First-principles data

r²SCAN+rVV10 gives one H₂S molecule on a free-standing h-BN sheet one atomic layer thick with a hole made by removing 16 atoms in four pyrene-fused rings, its 10 edge atoms each bearing a single H (the relaxed defect's two sides differ, and one is called the upper, in its physisorption well on the upper side) a longest S-H bond length in the molecule of 1.342 Å, a largest displacement of an atom of the sheet of 0.42 Å and a net spin moment of 0.00 μB.